DFT results

Task: estimate the r²SCAN result for orthorhombic KNi₄P₂ (Cmmm).
Answer: K_0 65 GPa

Q: What does r²SCAN give for orthorhombic YNi₃Si₂ (Imma)?
A: The K_0 is 162 GPa.

Task: estimate the r2SCAN+rVV10 result for HgCd2Te3 (Cc).
Answer: K_0 43 GPa

Q: What does r²SCAN give for orthorhombic Nb₂Cr₂C₃ (Cmcm)?
A: The K_0 is 217 GPa.

Q: What does r²SCAN give for monoclinic La₂S₃ (dilanthanum trisulfide) (P2₁/m)?
A: The K_0 is 64 GPa.

Q: What does r2SCAN+rVV10 give for monoclinic Sn₅Te₆ (C2/m)?
A: The K_0 is 38 GPa.

Q: What does r²SCAN give for Mg6Ag5Tl (Cmmm)?
A: The K_0 is 65 GPa.

Task: estimate the r2SCAN+rVV10 result for monoclinic Hf₃SnO₈ (P2).
Answer: K_0 187 GPa

Task: estimate the PBEsol result for CaW2B6 (Immm).
Answer: K_0 238 GPa

Q: What does r2SCAN+U give for rhombohedral Ni₂Mn₃O₈ (R3̄m)?
A: The K_0 is 165 GPa.

Q: What does r²SCAN give for hexagonal Ti₄AlC₃ (P6₃/mmc)?
A: The K_0 is 183 GPa.

Q: What does r²SCAN give for rhombohedral TmTa₂Fe₉ (R3̄m)?
A: The K_0 is 169 GPa.

Task: estimate the r²SCAN result for Fe2VSi (Fm-3m).
Answer: K_0 209 GPa

Task: estimate the r2SCAN+rVV10 result for monoclinic Sc₄GaTe₃ (P2/c).
Answer: K_0 67 GPa

Q: What does r²SCAN give for monoclinic Nd₂O₂(O₂) (C2/m)?
A: The K_0 is 141 GPa.

Task: estimate the r²SCAN result for trigonal YAl₂Si₂ (P3̄m1).
Answer: K_0 83 GPa

Task: estimate the r²SCAN result for orthorhombic LaGeH (Cmcm).
Answer: K_0 71 GPa

Task: estimate the r2SCAN+rVV10 result for hexagonal TiCuSn (P6₃mc).
Answer: K_0 107 GPa

Q: What does r²SCAN give for NiRh6Ga5 (Immm)?
A: The K_0 is 214 GPa.

Task: estimate the r2SCAN+U result for rhombohedral YMoF₆ (R3̄).
Answer: K_0 6 GPa

Q: What does r2SCAN+rVV10 give for CdSb2O6 (P-31m)?
A: The K_0 is 135 GPa.

Q: What does r²SCAN give for rhombohedral CaPtF₆ (calcium hexafluoroplatinate(IV)) (R3̄)?
A: The K_0 is 19 GPa.

Task: estimate the r²SCAN result for monoclinic BaSF (C2/m).
Answer: K_0 48 GPa

Task: estimate the r²SCAN result for tetragonal BaAu₄Ga₄ (P4₂/nmc).
Answer: K_0 74 GPa

Q: What does r2SCAN+U give for rutile manganous fluoride?
A: The K_0 is 94 GPa.
Measurements on MnF2 (P42/mnm) find a bulk modulus of 86 GPa.

Task: estimate the r²SCAN result for hexagonal PtZn₂Ga (P6₃/mmc).
Answer: K_0 134 GPa

Q: What does r2SCAN+U give for trigonal NiGeTeO₆ (P312)?
A: The K_0 is 160 GPa.

Q: What does r²SCAN give for cubic Na₆SrBr₈ (Fm3̄m)?
A: The K_0 is 18 GPa.

Q: What does r²SCAN give for tetragonal Ta₂W (I4/mmm)?
A: The K_0 is 234 GPa.

Q: What does r²SCAN give for monoclinic HfVO₄ (P2/c)?
A: The K_0 is 246 GPa.

Task: estimate the r²SCAN result for tetragonal ZnIn₂GeN₄ (I4̄2m).
Answer: K_0 158 GPa

Q: What does r²SCAN give for TiFe14Al (Cmmm)?
A: The K_0 is 160 GPa.